tungsten disilicide, [1-11]-oriented step edge on the (110) face, C11b, (1×1), step height one layer by LDA on rescaled PBEsol geometries (remark: the same calculation in r2SCAN+rVV10 missed its lab check) => line energy of an isolated step (extrapolated from terraces 5.9 to 13.7 Å wide) 103.8 meV/Å